Computed values

Crystal & Symmetry & Case & Functional & Remark & Result \\
\hline
reaction of H₂O₂ with WO₂(OH)–OWO₂OH (model compound for WO₃) in water that cleaves the W–O linkage but not the reagent's O–O bond & - & 3 extra explicit H2O, [etchant] = 1 M, incoming ligand coordinates to the metal first & r2SCAN-D4/SMD//B3LYP-D4 & this method missed its lab check; the metal has fewer neighbors than in many solids, so may react far more easily than its film; the metal may hold too few waters; ωB97M-V's barriers on metals are below measured ones; forms with a further bridge, which can be much lower, were left out & maximum Gibbs energy rise from the reactants or any minimum to a later transition state at 25 °C 48.9 kJ/mol; per-bond log10 TST rate (rate in s⁻¹) for 1 M etchant at T = 25 °C 4.2 \\
amorphous Ga-Zn mixed oxide with a molar Ga-to-Zn ratio of 1:1 & - & Zn atom (with a share of the trapped electrons; neighbours O at 1.93, 2.13 and 2.21 Å; nearest metal Ga at 2.39 Å; 1.84 Å from the defect) at an O vacancy (charge 0; the missing O was bonded to 2 Ga and 1 Zn; nearest metals Ga at 1.4 Å, Zn at 1.8 Å, Ga at 2.0 Å, Zn at 3.1 Å and Zn at 3.2 Å) & LAK on r2SCAN geometries & such values missed their lab check; a learned potential made the glass & ⁶⁷Zn quadrupole coupling constant (C_Q) 25.5 MHz; η_Q 0.76 \\
β-Ga2O3 & C2/m & F on O's site next to Fe on Ga's site, charge +1, spin 5/2, on the O site with 3 Ga at a mean 1.91 Å and the Ga site with 6 O at a mean 2.00 Å, about C1 symmetry, nucleus: O with 3 Ga at 1.87 to 2.14 Å and 1 Fe at 2.02 Å, 2.02 Å from the atom with the most spin & HSE06 & - & isotropic ¹⁷O hyperfine constant A_iso -10.2 MHz; anisotropic part b of the ¹⁷O hyperfine interaction (A∥ = a_iso + 2b) -2.84 MHz; electric quadrupole interaction constant eQV_zz/h of O-17 -2.55 MHz; quadrupolar asymmetry parameter η_Q 0.19; Voronoi spin population of the atom 0.096 electrons; s contribution to the site's PAW-sphere spin magnetisation 0.006 electrons \\
monoclinic (P21/c) Hf0.5Zr0.5O2 with Ta on 12.5% of the cation sites and N on 6.25% of the anion sites & - & stress-free, one quasi-random Hf14Zr14Ta4O60N4 cell & r2SCAN+rVV10 & not checked against measurements & energy relative to the polar o-phase (Pca2_1) -51.1 meV per formula unit \\
amorphous oxide with a metal composition of In:Ga:Zn = 4:1:1 & - & In atom (neighbours O at 2.07, 2.08, 2.12, 2.24 and 2.34 Å; nearest metal Zn at 3.00 Å; 2.47 Å from the defect) at an O vacancy with one H 3.5 Å away (charge 0; as H on metal; the missing O was bonded to 2 In, 1 Ga and 1 Zn; the metals nearest to the vacant site are Zn at 1.9 Å, In at 1.9 Å, Zn at 2.7 Å, In at 2.7 Å and In at 3.5 Å) & r2SCAN & a learned potential made the glass; it may ionize in a larger cell; this form is never the stable one in HSE06 & atomic s spin population ρ_s in the PAW sphere 0.002 electrons; p-orbital spin population in the atom's PAW sphere 0.002 electrons; spin-up minus spin-down d occupation in the atom's PAW sphere 0.001 electrons \\
YF₃ (010) surface & - & ligand transfer F* + TiCl4 → Cl* + TiFCl3, which hands Cl to a top Y atom (originally bonded to 8 F), 1.66 nm² surface cell & HSE06-D3(BJ)//r2SCAN+rVV10 & not checked against measurements & energy of the most stable bound state found, relative to the separated reactants -1.37 eV; ΔE from the most strongly bound state found to the isolated products 1.23 eV \\
α-cristobalite SiO₂(101) surface with 4.9 single silanol groups per nm² & - & band of the Si-O stretch of OH bonded to Hf and Si (one mode per cell) at the reacting site before the step O-Hf(NEtMe)(OH)2* + H2O → O-Hf(OH)3* + HNEtMe (earlier: Hf(NEtMe)4 binds at O-H and loses NEtMe as HNEtMe, then H2O replaces the grafted group's NEtMe with OH, releasing HNEtMe (twice)), cell area 1.6 nm² & PBEsol & not checked against measurements & IR intensity per cell with the field normal to the surface 70 km/mol \\
polar orthorhombic (Pca21) HfO₂ with In on 6.25% of the cation sites and compensating vacancies on 1.56% of the O sites & - & (111)-oriented film at -2% epitaxial strain, biaxial, one Hf₃₀In₂O₆₃ special quasirandom structure, uniform switching through the t-phase & LDA & the same calculation in r2SCAN+rVV10 missed its lab check; the tetragonal structure is distorted; real films switch at far lower fields & forward intrinsic coercive field (maximum-slope estimate from the switching path) 13.3 MV/cm; E_c (intrinsic, max. path slope, backward) 11.0 MV/cm \\